Simulation summary

rhombohedral GeAs₂Te₄ (space group #160) (R3m order with 20% unlike pairs) was studied in r2SCAN+rVV10, where its total energy minus that of the R3̄m configuration in which 40% of pairs are unlike equals -7.784 meV atom⁻¹.
Within PET-OMat-S (machine-learned potential), InBi2Te4 (space group R3m) (R3m order with 30% unlike pairs) (remark: doubtful: it includes the strain energy of another functional's geometry) is found to have a total energy minus that of the R3̄m configuration in which 40% of pairs are unlike of 15.16 meV atom⁻¹.